Simulation summary

Q: What does PBEsol give for ordered TiVSi0.5Ge1.5 (space group Fmm2)?
A: The mean bond length at the Si site for 12-fold coordination is 2.742 Å.